Formula & Symmetry & Case & Method & Remark & Total spin moment per cell [Bohr magnetons] & Highest spin magnetic moment among all atomic sites [Bohr magnetons] \\
\hline
PbSi$_3$C$_4$ & Pmm2 & neutral lead vacancy (V$_\text{Pb}$), 32-atom cell & DFT-PBEsol & doubtful: the moment doesn't fit the electron count, so bands are partly filled on this k-mesh & 1.11 & 0.183 \\
cubic perovskite barium stannate & - & neutral tin vacancy (V$_\text{Sn}$), 40-atom cell & PBE+D3(BJ) & doubtful: the moment doesn't fit the electron count, so bands are partly filled on this k-mesh & 3.333 & 0.331 \\
β-Si3N4 & P63/m & C substituting for N (site 1 of 2), 1 in 24 & r2SCAN+rVV10 & - & 1 & 0.402 \\
magnesium chromite & I4$_1$/amd & neutral oxygen vacancy (V$_\text{O}$), 28-atom cell & DFT-PBEsol & - & 0.000 & 2.318 \\